TlBC$_{4}$N$_{4}$ [I4$_{1}$/a] was studied in r²SCAN, where its formation energy from the elements equals 0.21 eV per atom. Within r²SCAN, orthorhombic CaHfO$_{3}$ [Pnma] is found to have a hole self-trapping energy of 0.661 eV and an ε$_{STH}$ − ε$_{VBM}$ of 1.89 eV.